Computed values

Compound, System, Method, Remark, Result
clean anatase TiO2(001), "etch step CF4(g) → CF3 (on 1 O and 1 Ti) + F (on 1 Ti), with the surface's Ti-O parted (CF4 breaking its C-F bond), A = 1.28 nm² per surface cell", ωB97M-V//r2SCAN+rVV10, "not checked against measurements; the surface is metastable, as it has a lower form", adsorption energy of the unreacted molecule (negative = exothermic) -0.25 eV; reaction energy referenced to the separated reactants -2.62 eV
Ge(001) 2×1 surface without co-adsorbates, "reaction SH* → S* + H* (decomposition of an adsorbed fragment; the group's H moves to a surface Ge atom that is bonded to its site, and its S atom bonds to a surface Ge atom that is two bonds from its site) at neighbouring atoms of two dimers in one row (Ge-SH and Ge-H), lateral cell area of 2.56 nm²", HSE06-D3(BJ)//r2SCAN+rVV10, "r2SCAN+rVV10 missed its lab check on barriers; a state with two lone dangling bonds may have a lower, spin-polarized form", reaction barrier 1.33 eV; reverse activation energy 0.88 eV